Simulation summary

CoRuSc₄ (I422) was studied in PET-OMat-S (machine-learned potential) (remark: without LO-TO splitting), where its highest zone-center phonon equals 225 cm-1.
Within OFR2, ZnPdRhMg (F4̄3m) is found to have a volume of 14.0 Å³/atom.
Within PBEsol, Ba2CaGeTe4 (P2/m) is found to have a volume of 34.9 Å³/atom.
DyIrSi3 (I4mm) was studied in r2SCAN, where its volume equals 17.1 Å³/atom.